crystal & space group & theory & energy of mixing from SrTl2As2 and SrTl2P2 in the R-3m structure [meV/atom] \\
\hline
Sr3Tl6As4P2 & P-1 & GGA-PBEsol & 1.911 \\